Calculated properties

crystal & space group & functional & result \\
\hline
Ag4TeS4 & I4/m & DFT (r2SCAN) & average Bader charge of Ag 0.45 e; average Bader charge of Te 0.88 e; average Bader charge of S -0.67 e \\
tetragonal Pt$_{5}$InSb & P4/mmm & DFT (r2SCAN) & ε″ (interband, 3 eV) 11; ε″ (interband, 5 eV) 6.2 \\
orthorhombic Zn$_{2}$GaTaN$_{4}$ & Pmn2$_{1}$ & hybrid DFT (HSE06) & theoretical minimum direct band gap 3.99 eV; theoretical band gap with SOC 3.86 eV; theoretical spin-orbit-corrected direct band-gap energy 3.99 eV \\
triclinic strontium pyrosulfate (SrS$_{2}$O$_{7}$) & P$\bar{1}$ & DFT (r2SCAN) & average Bader charge of Sr 1.76 e; average Bader charge of S 4.02 e; average Bader charge of O -1.40 e \\
monoclinic platinum(IV) fluoride (PtF$_{4}$) & P2/c & r²SCAN+rVV10 & m$_{h}$* along [101] 3.6 m_0; m$_{h}$* (∥ b) 4.2 m_0 \\
triclinic Mg$_{13}$Ag$_{2}$ & P$\bar{1}$ & DFT (r2SCAN) & elastic stiffness constant C$_{45}$ 3.5 GPa; elastic stiffness constant C$_{46}$ 6.0 GPa; elastic stiffness constant C$_{56}$ -0.2 GPa \\
cubic Fr$_{2}$PuBr$_{6}$ & Fm$\bar{3}$m & r²SCAN+U & Pu-projected spin moment magnitude from a calculation with spin-orbit coupling 3.83 μB \\
CaZnAl3 & I4mm & DFT (r2SCAN) & elastic stiffness constant C$_{11}$ 125 GPa; elastic stiffness constant C$_{12}$ 36.6 GPa; elastic stiffness constant C$_{13}$ 30.3 GPa; elastic stiffness constant C$_{33}$ 156 GPa; elastic stiffness constant C$_{44}$ 60.1 GPa; elastic stiffness constant C$_{66}$ 46.3 GPa \\